Simulation summary

## NaYbS2 (R-3m)
DFT-PBEsol results
lowest zone-center optical phonon frequency (negative if imaginary): 121.2 1/cm
relative permittivity εr (electronic contribution, averaged over directions): 5.367
isotropically averaged refractive index n(λ → ∞): 2.317
linear birefringence (e-ray index minus o-ray index): -0.316

## AgSbO3 (Pm-3m)
DFT-PBEsol results
remark: doubtful
near-Fermi-level density of states (DOS, window half-width ≈ 0.2 eV): 0.171 states/eV per atom

## Cs2SnGeBr6 (P4/mmm, No. 123), under +2.25% shear between [100] and [001]
DFT-PBEsol results
mean NN distance: 3.009 Å
min. Sn–1NN distance: 2.816 Å
first-shell Sn bond distance (max.): 2.898 Å

## Pb2HfSnO6 (P4/mmm, No. 123), at a pressure of 5 GPa
revTPSS results
mean atomic volume: 13 A^3/atom